Simulation summary

amorphous multicomponent oxide with In, Ga and Zn cations in a mole ratio of 5:1:6, O atom (of a hydroxyl; neighbours Zn at 2.06 Å (which has 4 O), Zn at 2.11 Å (4 O), In at 2.25 Å (6 O); H at 1.001 Å; 1.0 Å from the defect) at interstitial H (charge +1; as a hydroxyl; nearest metals Zn at 2.4 Å, Zn at 2.5 Å, In at 2.5 Å, Zn at 2.5 Å and Ga at 2.6 Å); r²SCAN with a full core hole (remark: such values missed their lab check; a learned potential made the glass); O K-edge absorption onset shift relative to the same atom without the defect: 2.01 eV; O K-edge absorption centroid shift relative to the same atom without the defect: 0.85 eV
an isolated pair of neutral Cd and Hf atoms, lowest electronic state found, head-on collision, by centre-of-mass energy; scalar-relativistic CCSD(T) (remark: not checked against measurements); distance of closest approach at 300 eV: 0.963 Å
an O vacancy with added 2 H near the interface of amorphous Al2O3 on amorphous InGaZnO4, 1.2 Å into the amorphous Al2O3 from interface 1; r²SCAN (remark: one site in one model; includes a wider rearrangement of the stack; not checked against measurements); Eb relative to 2 free H atoms (positive if bound), at fixed charge q = 0: 3.24 eV
chd adsorbed on Rh(111) precovered with 1.9 acac per nm², 1.57 nm² cell, acac: acetylacetonate, chd: 1,3-cyclohexadiene; rev-vdW-DF2; closest C(ads)–Rh(surf) contact: 2.12 Å; closest H(ads)–Rh(surf) contact: 1.97 Å; longest C-C bond length in the adsorbate: 1.53 Å
gas-phase dissociative electron attachment e⁻ + B(OEt)3 → B(OEt)2⁻ + OEt; r²SCAN-D4//ωB97X-D3(BJ) (remark: not checked against measurements; a structure keeps a stray imaginary mode); thermodynamic threshold energy at 0 K: 5.09 eV
a-InGaZnO (In:Ga:Zn = 2:1:1) with one O atom replaced by N, original O-site coordination: Ga, Zn and In at 1.79, 1.93 and 2.08 Å, respectively; HSE06 (remark: a learned potential made the glass; not checked against measurements, and a related check on crystals missed; one site in one model); ΔE_rxn of O vacancy filling (½N2 reference, charge 0 → -1, EF = EC, negative when favored): 1.02 eV; ΔE_rxn of O vacancy filling (½N2 reference, charge +2 → -1, EF = EC, negative when favored): 0.72 eV
single Ag atom on defective monolayer h-BN (divacancy, free-standing), saddle-point geometry for through-sheet diffusion; r²SCAN+rVV10; energy penalty for distorting the sheet: 1.06 eV
reaction CH3CH(CH3)NC(CH3)(O)NCH(CH3)CH3* → iPr-amd* + O* on Co(0001), iPr-amd: N,N'-diisopropylacetamidinate; rev-vdW-DF2 (remark: not checked against measurements); reaction energy relative to isolated adsorbed species, without coadsorbate interactions: -1.48 eV
NbN (P-6m2), Co migration by the vacancy mechanism, on Nb's site, paired with a vacancy of Nb; optB86b-vdW on r²SCAN geometries (remark: the same calculation in r2SCAN missed its lab check); extrinsic diffusion activation energy (fixed vacancy concentration): 2.05 eV
gaseous SnMe3(OPh), name: trimethyl(phenoxo)tin; ωB97M-V//ωB97X-D3(BJ); C 2p contribution to the hole orbital after ionisation without geometry relaxation: 73 %; O 2p contribution to the hole orbital after ionisation without geometry relaxation: 24 %; rms radius of the hole orbital for vertical ionization: 2.0 Å
Al-doped, O-deficient Pca2_1 ZrO2 with Al on 6.25% of cation sites and O vacancies on 1.56% (charge-compensating) plus 1.56% (uncompensated) of the O sites, zero stress, single Zr30Al2O62 SQS, single domain, axis 1 ∥ long axis, axis 3 ∥ P (fluorite reference); LDA (remark: not checked against measurements); thin-film piezoelectric coefficient d33,f along c, substrate-clamped: -3.65 pm/V
Re substituting for Mo in free-standing monolayer 2H-MoSe2; HSE06; most stable charge state for EF at midgap: 1 e; maximum stable charge state: 1 e; lower end of the range of stable charges: 0.00 e
one adsorbed C atom on the bare (100) surface of TaC; r²SCAN+rVV10; shortest interatomic distance to C at the top of the lowest hopping barrier: 1.58 Å; zTS − z_top(clean) for the lowest-barrier hop: 0.96 Å; Bader charge at the transition state of the lowest-barrier hop: -0.73 e; abs(μ_spin) on the adatom (Hirshfeld, easiest-hop saddle): 0.00 μ_B
CuAl2 (copper dialuminide) (I4/mcm), Li diffusion via vacancies, substitutional on the Al site, paired with V_Al; RPBE on r²SCAN geometries (remark: not checked against measurements); vacancy–solute binding energy, positive for attraction: 0.55 eV
Si(100)-(2×1), with one OH and one H on each dimer, and every OH on the same side of the row, band of the Si-O stretch of OH bonded to Si (2 modes per cell) at the reacting site before the step O-H* + Hf(NEtMe)4 → O-Hf(NEtMe)3* + HNEtMe, 1.2 nm² cell; rev-vdW-DF2 (remark: not checked against measurements); IR intensity per cell with the field normal to the surface: 110 km/mol
vacant O site with H and F introduced, near the interface of amorphous HfO2 on amorphous In3GaZn2O8, distance from interface 1 into the amorphous In3GaZn2O8: 0.5 Å; HISS (remark: one site in one model; the glass itself may hold the carrier; the same calculation in HSE06 missed its lab check); (+2/0) charge transition level above the VBM of amorphous In3GaZn2O8: 3.06 eV
Ru(0001), with a quarter layer of O in hcp hollows (2×2), F atom (in F3S; bonded to S; one of 3 alike) of reacted SF4 (split into F3S (on Ru) and F (on Ru)), coverage 0.99 per nm²; r²SCAN on r²SCAN+rVV10 geometries (remark: other products may be lower); ground-state Bader charge of F: -0.67 e; atoms-in-molecules (AIM) charge on F with the core vacancy present and its charge counted: 0.00 e; adsorbate Bader electron gain in the core-hole state (overstates charge transfer): 0.74
gas-phase reaction MoO2(Me-amd)2 + NH3 → MoO2(NH2)(Me-amd) + HMe-amd, Me-amd: N,N'-dimethylacetamidinato; CCSD(T)//PBE0-D3(BJ) (remark: not checked against measurements; the saddle lies below the separated products; the barrier from the reactants' complex may be much higher); ΔH^‡ at 298 K for one step, referenced to isolated reactants: 20.9 kJ mol⁻¹
CsCl-type HfOs, r2SCAN-relaxed structure; HSE06 + Boltzmann transport with a constant mean free path (remark: not checked against measurements); transverse orbital magnetoresistance Δρ/ρ at Bλ = 100 T nm (averaged over three axes): 1.5 %; transverse orbital magnetoresistance Δρ/ρ at Bλ = 1000 T nm (averaged over three axes): 71 %; longitudinal orbital magnetoresistance Δρ/ρ at Bℓ = 100 T nm, averaged over three axes: 0.18 %; longitudinal orbital magnetoresistance Δρ/ρ at Bℓ = 1000 T nm, averaged over three axes: 2.0 %
amorphous In-Ga-Zn oxide (In:Ga:Zn = 4:2:3), O atom (bonded to 1 Ga and 2 Zn at 1.80 to 2.03 Å), defect-free, quenched sample 3; LAK on r²SCAN geometries (remark: such values missed their lab check; a learned potential made the glass); ¹⁷O quadrupolar coupling constant C_Q: 4.48 MHz
AlCl3 on am-SiO2 with a surface Si-CH3 concentration of 4.1×10¹⁴ cm⁻², undissociated, 0.69 molecules/nm²; r²SCAN+rVV10 (remark: one small patch, and a learned potential made the glass); deformation energy of the surface: 0.30 eV; E_def(adsorbate): 0.49 eV; interaction term of the adsorption energy, with adsorbate and surface in their deformed geometries: -2.12 eV; E_ads,nl (nonlocal dispersion part of the adsorption energy): -0.30 eV; ΔZPE of adsorption: 0.03 eV; highest harmonic ν̃ of the adsorbate: 564 cm^-1
amorphous InGaZnO4 with 6.9 OH/nm², bis(ethylcyclopentadienyl)ruthenium adsorbed on a full inhibitor layer of butanethiol (bound by BuSH + OH* → C4H9S* + H2O; 5.2 per nm²), less one molecule per cell,, 1.16 nm² surface unit cell; r²SCAN+rVV10 (remark: not checked against measurements; one patch of a glass that a learned potential made; the slab has a lower form); molecular adsorption energy (negative if bound): -0.70 eV
wurtzite zinc(II) oxide (P63mc), Zn vacancy (V_Zn), charge -1, spin 1/2, about Cs symmetry, nucleus: Zn with 4 O at 1.96 to 1.99 Å, 3.55 Å from the atom with the most spin, mean of 2 alike; r²SCAN on HSE06 geometries (remark: the isotropic part lacks core polarization); isotropic hyperfine coupling constant of ⁶⁷Zn: -2.03 MHz; ⁶⁷Zn anisotropic hyperfine constant b (A∥ = a + 2b): -0.02 MHz
beta-Si3N4 (P63/m), Pt on Si's site, charge -1, spin 1/2, about C1 symmetry, nucleus: N with 2 Si at 1.71 to 1.72 Å and 1 Pt at 2.04 Å, 2.04 Å from the atom with the most spin; HSE06; ¹⁴N A-tensor eigenvalue of smallest magnitude: 5.00 MHz; ¹⁴N principal hyperfine coupling constant (middle by magnitude): 5.63 MHz; ¹⁴N hyperfine A-tensor eigenvalue with the largest absolute value: 11.2 MHz; core-polarization correction to the ¹⁴N Fermi-contact hyperfine coupling: -1.28 MHz
m-hafnium dioxide, Ti incorporated on the Hf sublattice (Ti_Hf), charge -2, spin 1, about C1 symmetry, nucleus: O with 3 Hf at 2.09 to 2.21 Å and 1 Ti at 2.26 Å, 2.26 Å from the atom with the most spin; r²SCAN on HSE06 geometries; ¹⁷O NQCC: 0.38 MHz; net spin within the atom's Voronoi cell: 0.038 electrons
CHNH* on Si-terminated NbSi2(10-12); rev-vdW-DF2; length of the N–H bond in the adsorbed state: 1.02 Å
•O=Hf2 center near the interface of a-HfO2 with single-layer WS2, distance from interface 1 into the amorphous HfO2: 1.2 Å; TASK (remark: one site in one model; one charge is only metastable; the same calculation in HSE06 missed its lab check); defect level (0/-1) above the valence band edge of monolayer WS2: -0.21 eV
rutile TiO2 with 2 La for Ti and 1 O vacancy in 8 formula units, lowest arrangement found, (110) film clamped to the lattice of SnO2, space group P1, the ideal rutile cell's axes a ≤ b, single domain at 0 K and fixed strain; LDA (remark: the same calculation in r2SCAN+rVV10 missed its lab check; the rutile cell is probably only metastable; the rutile cell is partly reconstructed; functionals disagree on how polar it is; for one orientation of the dopants; undoped rutile TiO2 comes out much too soft); lowest principal static k-value: 15.3; middle principal value of the diagonalised static permittivity tensor: 23.1; static dielectric constant εs (largest principal component): 42.8
gas-phase dissociative electron attachment e⁻ + ZrF(NMe2)2 → ZrF(NMe2)⁻ + NMe2; B2GP-PLYP-D3(BJ)//ωB97X-D3(BJ) (remark: not checked against measurements); thermodynamic threshold energy at 0 K: 3.48 eV
Os (osmium) (P63/mmc), Al diffusion via vacancies, substitutional on the Os site, paired with V_Os; optB86b-vdW on r²SCAN geometries (remark: not checked against measurements); migration barrier within the (001) plane: 2.92 eV; upper bound on the barrier to 3D long-range migration, Em: 2.98 eV; highest saddle-point energy for solute jumps, relative to the most stable solute–vacancy pair: 0.82 eV; vacancy–solute binding energy, positive for attraction: 0.37 eV
CO⁺ formation by elimination of neutral RhH(CO)2 from gas-phase RhH(CO)3⁺; ωB97M-V//ωB97X-D3(BJ) (remark: not checked against measurements); dissociation energy (T = 0 K): 7.42 eV
HfO2 on Ge(001), O atom (bonded to 2 Hf at 1.94 to 2.00 Å with an angle of 124°; 1.6 Å into the amorphous HfO2 from the interface) in a stack; PBEsol ΔSCF on HSE06 geometries (remark: atoms' shifts narrowly missed their lab check; one small model of the interface); EB − ⟨EB⟩ for O 1s (average taken inside the amorphous HfO2): -0.34 eV; initial-state O 1s core-level shift with respect to the average line position inside the a-HfO2: -0.15 eV; O 1s binding-energy shift due to final-state effects (reference: average line inside the amorphous HfO2 film): -0.19 eV